DFT results

amorphous HfO2 surface bearing 6.7 OH groups per nm², reaction O-H* + Hf(MeCp)2Me2 → O-Hf(MeCp)2Me* + CH4 (Hf(MeCp)2Me2 = dimethylbis(methylcyclopentadienyl)hafnium) at a full inhibitor layer of acetylacetone (enol) (bound by Hacac + OH* → C5H7O2* + H2O; 3.3 per nm²), less one molecule per cell,, 1.19 nm² slab cell, gas phase at 10 Pa / transition-state theory on r2SCAN+rVV10 (remark: not checked against measurements; a surface atom is drawn up, over an unknown barrier; an unconfirmed saddle; one patch of a glass that a learned potential made; with estimated vibrations) / k_B T² d ln k/dT for the reaction from the adsorbed state at 250 °C: 1.79 eV / log10 of the first-order pre-exponential factor for reaction of the adsorbed species in s⁻¹ at 250 °C: 11.3 / log10 of the surface reaction rate constant relative to the adsorbed state, k in s⁻¹, T = 250 °C: -6.0 / log10 of the back-reaction rate constant in s⁻¹ at 250 °C: -10.6 / base-10 logarithm of the reactive sticking coefficient, 250 °C: -18.7